Calculated properties

Ge-doped AlN (P63mc, 2.78% of Al sites substituted, 1.3×10²¹ cm⁻³), neutral dopants in a periodic supercell, undoped r2SCAN lattice parameters, without SOC by TASK on r2SCAN geometries (remark: not checked against measurements) → total magnetic moment per dopant 1 Bohr magnetons, Ge magnetic moment 0.32 Bohr magnetons, magnetization on the sites adjacent to Ge 0.44 Bohr magnetons
Ce-doped α-Ga2O3 (R-3c) with 3.12% of the Ga sites substituted (1.3×10²¹ cm⁻³), neutral dopants in a periodic supercell, undoped r2SCAN lattice parameters, without SOC by TASK on r2SCAN geometries (remark: not checked against measurements; dopant states pin the Fermi level, so the carrier count is an estimate) → total magnetic moment per dopant 0.93 Bohr magnetons, Ce magnetic moment 0.87 Bohr magnetons, magnetization on the sites adjacent to Ce -0.04 Bohr magnetons
Zn2SnO4 (P4122) doped with 1.5×10^21 cm^-3 Ta on Zn sites (6.25% substitution), dopants: neutral and periodic, site neighbors: 6 O, lattice: undoped r2SCAN, site symmetry: 1, SOC: off by LAK on r2SCAN geometries (remark: not checked against measurements; its carriers are neither clearly free nor bound) → total magnetic moment per dopant 0.91 Bohr magnetons, Ta magnetic moment 0.63 Bohr magnetons, magnetization on the sites adjacent to Ta 0.06 Bohr magnetons
Zn2SnO4 (P4122) doped with 1.5×10^21 cm^-3 W on Sn sites (12.5% substitution), neutral dopants in a periodic supercell, undoped r2SCAN lattice parameters, without SOC by HSE06 on r2SCAN geometries (remark: not checked against measurements) → total magnetic moment per dopant 2 Bohr magnetons, W magnetic moment 1.56 Bohr magnetons, magnetization on the sites adjacent to W 0.06 Bohr magnetons
SrTiO3 in the cubic Pm-3m structure with 12.5% of the Ti atoms replaced by Mo (2.1×10²¹ cm⁻³), neutral dopants in a periodic supercell, undoped r2SCAN lattice parameters, without SOC by TASK on r2SCAN geometries (remark: not checked against measurements; its carriers are neither clearly free nor bound) → total magnetic moment per dopant 2 Bohr magnetons, Mo magnetic moment 1.37 Bohr magnetons, magnetization on the sites adjacent to Mo -0.09 Bohr magnetons
Al-doped diamond (Fd-3m) with [Al] = 1.4×10²¹ cm⁻³ (0.781 at.% on C sites), neutral dopants in a periodic supercell, undoped r2SCAN lattice parameters, without SOC by HSE06 on r2SCAN geometries (remark: not checked against measurements; unreliable, as the coarse k-mesh may polarize the carriers falsely; its carriers are neither clearly free nor bound) → total magnetic moment per dopant 1 Bohr magnetons, Al magnetic moment 0.09 Bohr magnetons, magnetization on the sites adjacent to Al 0.31 Bohr magnetons
heavily thallium-doped 3C-SiC (F-43m) with 1.56% silicon-site substitution (7.6×10²⁰ cm⁻³), neutral dopants in a periodic supercell, undoped r2SCAN lattice parameters, without SOC by LAK on r2SCAN geometries (remark: not checked against measurements) → total magnetic moment per dopant 0.99 Bohr magnetons, Tl magnetic moment 0.08 Bohr magnetons, magnetization on the sites adjacent to Tl 0.29 Bohr magnetons
MgZnO2 (Pmc21) with Ce replacing 6.25% of the Mg atoms, i.e. 1.3×10²¹ Ce atoms per cm³, ordered alloy, periodically repeated neutral dopants, lattice constants fixed at the undoped r2SCAN values, no SOC by HSE06 on r2SCAN geometries (remark: not checked against measurements; unreliable, as the coarse k-mesh may polarize the carriers falsely) → total magnetic moment per dopant 1.04 Bohr magnetons, Ce magnetic moment 0.93 Bohr magnetons, magnetization on the sites adjacent to Ce -0.03 Bohr magnetons